Simulation summary

Formula  Space group  Case  Functional  Remark  Result
tetragonal In3AuSb4  P4/mmm  -  LDA  -  near-Fermi-level density of states (DOS, window half-width ≈ 0.2 eV) 0.531 states/eV per atom
LaCoSb  I41md  -  PBEsol+DMFT  -  calculated energy gap 0.0 eV
monoclinic InAlPSb  P2_1/m  biaxially strained by -2% in the (001) plane  HSE12s  doubtful  strain-induced change in total energy 6.795 meV/atom
Ti4MoCo  Cmmm  -  HISS+SOC  -  calculated energy gap 0.0 eV